| formula | symmetry | system | theory | result |
|---|---|---|---|---|
| SnS2 | R-3m | Ca substituting for Sn (site 2 of 2), 1 in 12 | DFT (r2SCAN) | net spin moment of the cell 2 μB |
| AlSc₃O₆ | C2/m | Ti at the Sc position (5-fold site), 1 of 12 replaced | DFT-PBEsol | net spin moment of the cell 1 μB; largest spin moment on one atom 0.634 μB |